Simulation summary

fluorinated (-111) face of monoclinic-phase HfO2 carrying 18.3 fluorine atoms per square nanometer, surface O atom (bonded to 2 Hf; 3.5 Å below the adsorbate-free surface's top heavy atom) beside reacted InMe3 (split into C2H6In (on F) and CH3 (on Hf)), coverage 0.76 per nm²
functional: r²SCAN+rVV10
remark: the surface is metastable, as it has a lower form; other products may be lower
shortest bond length O-Hf: 1.90 Å
longest bond length O-Hf: 1.97 Å